We ran PBE+D3 on LiAgCO3 (P1) (P1 order with 50% unlike pairs) (remark: doubtful: it includes the strain energy of another functional's geometry) and found that its configurational energy relative to the ordered P21 structure containing 67% unlike pairs is 12.92 meV/atom.